Calculated properties

| crystal | case | functional | remark | transition level above valence band of amorphous Si3N4 (+1/0) [eV] | transition level above valence band of amorphous Si3N4 (0/-1) [eV] |
|---|---|---|---|---|---|
| a Si dangling bond (backed by three N) with P in place of the Si near the interface of SiO2 on Si3N4 | 6.8 Å into the amorphous Si3N4 from interface 1 | r2SCAN meta-GGA | one site in one model; a metastable level in HSE06; the glass itself may hold the carrier; the same calculation in HSE06 missed its lab check | 0.63 | 2.82 |